DFT results

formula  symmetry  case  method  remark  vacancy trapping energy of interstitial iodine neglecting zero-point energy (positive when trapping is favorable) [eV]  E_b(I–vacancy) for interstitial I (positive = bound, incl. r²SCAN ZPE) [eV]
TaN  P-6m2  I trapped at a vacancy of N, I next to 6 Ta and 8 N  r2SCAN+rVV10 on rescaled r2SCAN geometries  not checked against measurements; the small cell strains the interstitial, raising its energy; the small cell strains the trapped impurity, raising its energy  8.54  8.53